{"compound": "Y3PtNi8", "space_group": "Cm, No. 8", "system": "neutral yttrium vacancy (VY) (next to 12 Ni, 1 Pt and 3 Y), supercell size: 36 atoms", "method": "DFT-r2SCAN", "D(E) averaged from about 0.4 eV below to about 0.4 eV above E_F [states/eV per atom]": 1.069}
{"compound": "MnCoPt6Pd2Ni2", "space_group": "Pm, No. 6", "method": "DFT-PBEsol", "D(E) averaged from about 0.4 eV below to about 0.4 eV above E_F [states/eV per atom]": 1.224, "spin polarization around the Fermi energy [%]": -23.40, "highest spin moment of any atom [μ_B]": 3.588}
{"compound": "La6In2CO", "space_group": "Fm-3m, No. 225", "system": "substitutional zinc on the indium site (ZnIn), 1 out of 8", "method": "SCAN+rVV10", "D(E) averaged from about 0.4 eV below to about 0.4 eV above E_F [states/eV per atom]": 0.559}
{"compound": "NbAsTe", "space_group": "C2/m, No. 12", "system": "substitutional tungsten on the niobium site (WNb), 1 out of 10", "method": "DFT-r2SCAN", "D(E) averaged from about 0.4 eV below to about 0.4 eV above E_F [states/eV per atom]": 0.591}
{"compound": "RhPt2Sn4", "space_group": "C2/m, No. 12", "method": "DFT-HSE06", "D(E) averaged from about 0.4 eV below to about 0.4 eV above E_F [states/eV per atom]": 0.292}
{"compound": "RuNiGaAl", "space_group": "Pmmm, No. 47", "system": "substitutional tin on the aluminum site (SnAl), 1 out of 8", "method": "DFT-HSE06", "D(E) averaged from about 0.4 eV below to about 0.4 eV above E_F [states/eV per atom]": 0.229}
{"compound": "La5Pd2Au", "space_group": "I4/mcm", "system": "neutral La vacancy (12-fold site), 32-atom cell", "method": "DFT-HSE06", "D(E) averaged from about 0.4 eV below to about 0.4 eV above E_F [states/eV per atom]": 0.903}
{"compound": "SrAu4As2", "space_group": "P42/mnm", "method": "DFT-PBEsol", "D(E) averaged from about 0.4 eV below to about 0.4 eV above E_F [states/eV per atom]": 0.315}
{"compound": "RuCo3Ge3Si", "space_group": "R3, No. 146", "system": "neutral germanium on the ruthenium site (GeRu), supercell size: 32 atoms", "method": "DFT-r2SCAN", "D(E) averaged from about 0.4 eV below to about 0.4 eV above E_F [states/eV per atom]": 0.432, "spin polarization around the Fermi energy [%]": -11.44, "net spin magnetisation per cell [μ_B]": 1.168, "highest spin moment of any atom [μ_B]": 0.414}
{"compound": "Li2IrI5Br", "space_group": "Cm, No. 8", "method": "PBEsol+SOC", "D(E) averaged from about 0.4 eV below to about 0.4 eV above E_F [states/eV per atom]": 0.522}
{"compound": "γ-TiAl", "space_group": "P4/mmm", "method": "TM", "D(E) averaged from about 0.4 eV below to about 0.4 eV above E_F [states/eV per atom]": 0.874}
{"compound": "PuOsB2", "space_group": "Pnma, No. 62", "method": "DFT-HSE06", "D(E) averaged from about 0.4 eV below to about 0.4 eV above E_F [states/eV per atom]": 0.196, "spin polarization around the Fermi energy [%]": 28.73, "highest spin moment of any atom [μ_B]": 4.150}
{"compound": "Y5SiSe4", "space_group": "I4/m, No. 87", "system": "neutral interstitial selenium (Se_i), supercell size: 30 atoms", "method": "DFT-r2SCAN", "D(E) averaged from about 0.4 eV below to about 0.4 eV above E_F [states/eV per atom]": 0.345}
{"compound": "Cu6InGa", "space_group": "P-6m2, No. 187", "method": "r2SCAN-L", "D(E) averaged from about 0.4 eV below to about 0.4 eV above E_F [states/eV per atom]": 0.313}
{"compound": "TiNbCN", "space_group": "P-6m2, No. 187", "system": "substitutional phosphorus on the carbon site (PC) (next to 5 Nb), 8.33% P doping", "method": "DFT-r2SCAN", "D(E) averaged from about 0.4 eV below to about 0.4 eV above E_F [states/eV per atom]": 0.477}
{"compound": "IrZnGa4", "space_group": "I4/mcm, No. 140", "system": "neutral gallium on the iridium site (GaIr), supercell size: 24 atoms", "method": "TM", "D(E) averaged from about 0.4 eV below to about 0.4 eV above E_F [states/eV per atom]": 0.372}
{"compound": "Y2Nb2C3", "space_group": "P-1", "system": "neutral Y-on-Nb antisite, 35-atom cell", "method": "HISS", "D(E) averaged from about 0.4 eV below to about 0.4 eV above E_F [states/eV per atom]": 0.288}
{"compound": "Ti2NbMoSe8", "space_group": "Cm", "system": "neutral Se vacancy (site 7 of 8), 24-atom cell", "method": "DFT-r2SCAN", "remark": "doubtful: the cells may be in different spin or electronic states, so their differences needn't come from the stated change", "D(E) averaged from about 0.4 eV below to about 0.4 eV above E_F [states/eV per atom]": 0.457, "highest spin moment of any atom [μ_B]": 0.450}
{"compound": "SrCa3Zn8", "space_group": "P3m1, No. 156", "system": "neutral hydrogen interstitial (H_i), supercell size: 36 atoms", "method": "DFT-r2SCAN", "D(E) averaged from about 0.4 eV below to about 0.4 eV above E_F [states/eV per atom]": 0.413}
{"compound": "Hf2ZrCr2N5", "space_group": "R-3m", "system": "neutral N vacancy (next to 6 Cr), 40-atom cell", "method": "BEEF-vdW", "D(E) averaged from about 0.4 eV below to about 0.4 eV above E_F [states/eV per atom]": 0.361, "spin polarization around the Fermi energy [%]": -4.83, "net spin magnetisation per cell [μ_B]": 17.98, "highest spin moment of any atom [μ_B]": 2.400}
{"compound": "AgCuGa", "space_group": "P-6m2, No. 187", "system": "neutral silver on the copper site (AgCu), supercell size: 36 atoms", "method": "DFT-r2SCAN", "remark": "doubtful", "D(E) averaged from about 0.4 eV below to about 0.4 eV above E_F [states/eV per atom]": 0.277}
{"compound": "ThSi2-type YSi2", "space_group": "I41/amd", "system": "Hf substituting for Y, 1 in 10", "method": "DFT-HSE06", "D(E) averaged from about 0.4 eV below to about 0.4 eV above E_F [states/eV per atom]": 0.332}
{"compound": "Sn3PtS5Te3", "space_group": "Cm, No. 8", "system": "neutral sulfur vacancy (VS) (site 5 of 5), supercell size: 24 atoms", "method": "HSE12", "D(E) averaged from about 0.4 eV below to about 0.4 eV above E_F [states/eV per atom]": 0.091}
{"compound": "NbRu2Fe", "space_group": "P4/mmm, No. 123", "method": "DFT-r2SCAN", "D(E) averaged from about 0.4 eV below to about 0.4 eV above E_F [states/eV per atom]": 0.561, "spin polarization around the Fermi energy [%]": -25.89, "highest spin moment of any atom [μ_B]": 3.452}